Within DFT-PBEsol, neutral Mo on the Rh site in Zr2MoRh (space group No. 225) (32-atom simulation cell) (remark: doubtful) is found to have a density of states within about 0.4 eV of the Fermi level of 0.851 states/eV per atom.
Within AM05, vanadium at the Si position in K2NiF4-type Ca2SiO4 (space group No. 139) (site fraction 1/9) (remark: doubtful: it includes the strain energy of another functional's geometry) is found to have a substitution energy of 1.26 eV.